Simulation summary

| Formula | Method | Remark | Hole barrier [eV] |
|---|---|---|---|
| Pb3Ta on amorphous Al2O3 | r2SCAN with HSE06 band edges | a learned potential made the glass; doubtful | 4.17 |
| antimony(0001) [R-3m] contact to Sb2TeSe2(0001) [R3m] | r2SCAN+rVV10 with HSE06 band edges | this method failed a lab check: a barrier's change between two metals on one substrate | 0.661 |
| aluminum/amorphous alumina interface | r2SCAN with HSE06 band edges | a learned potential made the glass; doubtful | 4.61 |
| Ir3Si/amorphous hafnium oxide interface | r2SCAN with HSE06 band edges | a learned potential made the glass; doubtful | 3.24 |